SevenNet-l3i5 (machine-learned potential) run on CdPr3C (Pm-3m) finished: B0 = 71 GPa